Calculated properties

Compound & Space group & System & Method & Remark & Electronic density of states near the Fermi level (within about 0.2 eV) [states/eV per atom] \\
\hline
LaCuAlSi2 & I-4m2 & (100) surface, 8.1 Å film & HSEsol & doubtful & 0.246 \\
SrCa2Zn2(100) & Cmmm & 4.4 Å film & rev-vdW-DF2 & - & 0.847 \\
Sr2In3 & Fdd2 & - & r²SCAN & - & 0.497 \\
HfTa2SnSe8 & P2/m & two-dimensional (2D) nanosheet, 1 layer & HSE06+D3(BJ) & - & 0.190 \\